GGA-PBE run on Nb4Ta4SiCN4 (C222) (remark: doubtful: it includes the strain energy of another functional's geometry) finished: excess enthalpy over a mechanical mixture of I-4m2 Ta2Nb2CN2 and I-4m2 Ta2Nb2SiN2 = -6.943 meV atom⁻¹